{"formula": "FeSn2Ge", "sg": "P3", "xc": "r2SCAN", "theoretical density [g cm⁻³]": 5.91, "formation energy with respect to competing phases [meV/atom]": 106, "cohesive energy of the solid [eV atom⁻¹]": 3.69}
{"formula": "NaPdZn", "sg": "Cmcm, #63", "xc": "r2SCAN", "theoretical density [g cm⁻³]": 6.18, "formation energy with respect to competing phases [meV/atom]": 85, "cohesive energy of the solid [eV atom⁻¹]": 2.53, "N(EF) [per eV per atom]": 0.29}
{"formula": "NbO3Y", "sg": "Pbcm, #57", "xc": "r2SCAN", "theoretical density [g cm⁻³]": 6.04, "formation energy with respect to competing phases [meV/atom]": -36, "cohesive energy of the solid [eV atom⁻¹]": 7.13}
{"formula": "Bi2Te5V", "sg": "C2/m, #12", "xc": "r²SCAN+rVV10", "theoretical density [g cm⁻³]": 7.16, "formation energy with respect to competing phases [meV/atom]": 42, "cohesive energy of the solid [eV atom⁻¹]": 3.15}
{"formula": "NaS6V3", "sg": "P-1, #2", "xc": "r2SCAN", "theoretical density [g cm⁻³]": 3.00, "formation energy with respect to competing phases [meV/atom]": 16, "cohesive energy of the solid [eV atom⁻¹]": 4.44, "N(EF) [per eV per atom]": 0.39}
{"formula": "MnCuBi", "sg": "P4/nmm", "xc": "r2SCAN", "theoretical density [g cm⁻³]": 9.27, "formation energy with respect to competing phases [meV/atom]": 161, "cohesive energy of the solid [eV atom⁻¹]": 3.03, "N(EF) [per eV per atom]": 0.31}
{"formula": "Al2CuO6Sb", "sg": "P-1, #2", "xc": "r²SCAN+rVV10", "theoretical density [g cm⁻³]": 5.57, "formation energy with respect to competing phases [meV/atom]": 60, "cohesive energy of the solid [eV atom⁻¹]": 5.45}
{"formula": "CMn3Ti3", "sg": "Fd-3m, #227", "case": "spin polarisation off", "xc": "r2SCAN", "theoretical density [g cm⁻³]": 6.20, "cohesive energy of the solid [eV atom⁻¹]": 4.71, "N(EF) [per eV per atom]": 0.922}